Calculated properties

Formula	Space group	System	Method	Calculated band gap [eV]
CdHfZn	#74	(1,1) superlattice	PBEsol	0.00